Computed values

Within DFT-HSE06, GaB<sub>2</sub>P<sub>2</sub>Sb (#156) is found to have a shear sound speed (polycrystalline) of 4.378 km s⁻¹ and a Debye characteristic temperature from elastic data of 563.9 K.
CaLaAgSe<sub>3</sub> (#11) was studied in PET-OMat-S (machine-learned potential), where its average volume per atom equals 26.5 Å³/atom.
Within PET-OMAD-S (machine-learned potential), BaSrAgBi (#216) (+1.5% biaxial strain in the (111) plane) (remark: without LO-TO splitting) is found to have a highest Γ-point phonon frequency of 98 1/cm.
rock-salt BaO (Fm-3m) (+1.6% uniaxial strain along [001]) was studied in DFT-r2SCAN, where its average volume per atom equals 21.5 Å³/atom.